Calculated properties

ordered ZnS0.5Se0.5, nanosheet; WC; lowest optical phonon frequency at Γ (imaginary shown as negative): 62.60 1/cm